Computed values

Q: What does HSE06 give for BaAgBr6 (space group R-3m)?
A: The min. optical phonon freq. at Γ (imag. as negative) is -74.78 cm⁻¹.

Task: estimate the BEEF-vdW result for Hf2GaP (space group Cmcm, #63).
Answer: theoretical E_gap 0.00 eV